First-principles data

r2SCAN+rVV10 run on BiSb3Te3S3 (Cm, no. 8) finished: magnetic moment = 0.00 μB/atom